monoclinic MgSc2Br6 (#12), neutral Sc vacancy, cell size N_atoms = 27 by r2SCAN+D3(BJ) -> average outward movement of the atoms coordinating the defect site 0.003 Å, maximum host-atom displacement Δr_max 0.193 Å
Ra2MgMoO6 (Fm-3m), neutral O vacancy, 30-atom cell by DFT (r2SCAN) -> average outward movement of the atoms coordinating the defect site 0.134 Å, maximum host-atom displacement Δr_max 0.173 Å
tetragonal Ti3Ir4In (#123), neutral In vacancy, cell size N_atoms = 32 by DFT (r2SCAN) -> average outward movement of the atoms coordinating the defect site -0.097 Å, maximum host-atom displacement Δr_max 0.294 Å
RhPdCu6 (P4/mmm), neutral Cu vacancy (next to 8 Cu and 4 Rh), 32-atom cell by DFT (r2SCAN) -> average outward movement of the atoms coordinating the defect site -0.026 Å, maximum host-atom displacement Δr_max 0.061 Å
tetragonal NbRhPtZn (#119), neutral Rh-on-Zn antisite, cell size N_atoms = 32 by DFT (r2SCAN) -> average outward movement of the atoms coordinating the defect site -0.010 Å, maximum host-atom displacement Δr_max 0.119 Å
orthorhombic BeCd2HgTe4 (#25), neutral Hg-on-Te antisite (next to 2 Cd and 2 Hg), cell size N_atoms = 32 by DFT (r2SCAN) -> average outward movement of the atoms coordinating the defect site -0.053 Å, maximum host-atom displacement Δr_max 0.850 Å
trigonal Hg3Zn5S7Se (#156), neutral Zn vacancy (site 5 of 5), cell size N_atoms = 48 by DFT (r2SCAN) -> average outward movement of the atoms coordinating the defect site 0.036 Å, maximum host-atom displacement Δr_max 0.143 Å
tetragonal Cs2RuCl5Br (#107), neutral Br vacancy, cell size N_atoms = 36 by DFT (r2SCAN) -> average outward movement of the atoms coordinating the defect site 0.335 Å, maximum host-atom displacement Δr_max 0.335 Å
Mn8Si (I4/mmm), neutral Mn vacancy (next to 11 Mn and 1 Si), 27-atom cell by DFT (r2SCAN) (remark: doubtful) -> average outward movement of the atoms coordinating the defect site -0.030 Å, maximum host-atom displacement Δr_max 0.175 Å
tetragonal Pt9NiSi5 (#119), neutral Si vacancy (site 1 of 3), cell size N_atoms = 30 by DFT (PBEsol) -> average outward movement of the atoms coordinating the defect site -0.078 Å, maximum host-atom displacement Δr_max 0.142 Å
orthorhombic Sr5Ga2Sn (#69), neutral Sr vacancy (8-fold site), cell size N_atoms = 32 by DFT (r2SCAN) -> average outward movement of the atoms coordinating the defect site -0.135 Å, maximum host-atom displacement Δr_max 0.723 Å
tetragonal V5W11 (#123), neutral vanadium vacancy (site 1 of 3), cell size N_atoms = 32 by DFT (r2SCAN) -> average outward movement of the atoms coordinating the defect site -0.038 Å, maximum host-atom displacement Δr_max 0.039 Å
Ta2Ru3IrAl2 (P4mm), neutral Ta vacancy (8-fold site), 32-atom cell by DFT (r2SCAN) -> average outward movement of the atoms coordinating the defect site 0.009 Å, maximum host-atom displacement Δr_max 0.126 Å
tetragonal YScSn (#129), neutral Sc vacancy, cell size N_atoms = 24 by DFT (r2SCAN) -> average outward movement of the atoms coordinating the defect site -0.099 Å, maximum host-atom displacement Δr_max 0.253 Å
Zr2Ge3SiN8 (Imm2), neutral Ge vacancy (4-fold site), 28-atom cell by DFT (r2SCAN) (remark: doubtful: the cell, or its vacuum, may be too small for this result) -> average outward movement of the atoms coordinating the defect site 0.296 Å, maximum host-atom displacement Δr_max 0.494 Å
tetragonal Ca2Zn4Ga3Si (#115), neutral Zn vacancy (site 3 of 3), cell size N_atoms = 30 by DFT (r2SCAN) -> average outward movement of the atoms coordinating the defect site -0.460 Å, maximum host-atom displacement Δr_max 2.360 Å
Sr2CoNbO6 (Fm-3m), neutral Sr vacancy, 40-atom cell by DFT (r2SCAN) (remark: doubtful: the cells may be in different spin or electronic states, so their differences needn't come from the stated change) -> average outward movement of the atoms coordinating the defect site 0.076 Å, maximum host-atom displacement Δr_max 0.129 Å
hexagonal YNi2Al3 (#191), neutral Y vacancy (6-fold site), cell size N_atoms = 36 by DFT (r2SCAN) -> average outward movement of the atoms coordinating the defect site -0.038 Å, maximum host-atom displacement Δr_max 0.038 Å
tetragonal SrAu2Ga2 (#129), neutral Au vacancy (4-fold site), cell size N_atoms = 30 by DFT (r2SCAN) -> average outward movement of the atoms coordinating the defect site -0.055 Å, maximum host-atom displacement Δr_max 0.175 Å
monoclinic LiCO2 (#14), neutral C vacancy, cell size N_atoms = 32 by DFT (PBEsol) -> average outward movement of the atoms coordinating the defect site -0.638 Å, maximum host-atom displacement Δr_max 1.315 Å
cubic Sc2AgGa (#225), neutral Sc vacancy, cell size N_atoms = 32 by DFT (r2SCAN) -> average outward movement of the atoms coordinating the defect site -0.242 Å, maximum host-atom displacement Δr_max 0.369 Å
trigonal Cr3NbTi2N6 (#156), neutral Cr vacancy (site 2 of 3), cell size N_atoms = 48 by DFT (r2SCAN) -> average outward movement of the atoms coordinating the defect site 0.116 Å, maximum host-atom displacement Δr_max 0.141 Å
tetragonal ZrVPt6 (#123), neutral Pt vacancy (next to 8 Pt and 4 Zr), cell size N_atoms = 32 by DFT (r2SCAN) -> average outward movement of the atoms coordinating the defect site -0.045 Å, maximum host-atom displacement Δr_max 0.093 Å
trigonal SrPtWO6 (#149), neutral O vacancy, cell size N_atoms = 27 by hybrid DFT (HSE06) -> average outward movement of the atoms coordinating the defect site 0.033 Å, maximum host-atom displacement Δr_max 0.510 Å